First-principles data

According to DFT-PBEsol, the band of the rock of CH3 bonded to Si (the highest in wavenumber of 3 such; 3 modes per cell) at the reacting site before the step O-SiMe3* + MgCp2 → O-Mg(C5H5)* + Si(C5H5)Me3 (earlier: SiMe3(NMe2) binds at O-H and loses NMe2 as HNMe2) on (101) surface of α-cristobalite SiO2 with 4.9 Q³ silanols/nm² (1.6 nm² surface cell) (remark: not checked against measurements) has an integrated IR absorption intensity per cell, polarised along the surface normal of 48 km/mol.
According to DFT-PBEsol, the band of the symmetric Si-H stretch of SiH2 bonded to Cl and Si (one mode per cell) at the reacting site after the step SiH2Cl2(g) → SiH2Cl* + Cl* (at two neighbouring top atoms (bare Si and bare Si)) on Si(111) surface with all other sites capped by H (1.2 nm² surface cell) (remark: not checked against measurements; the product may have lower forms) has an integrated IR absorption intensity per cell, polarised along the surface normal of 4.4 km/mol.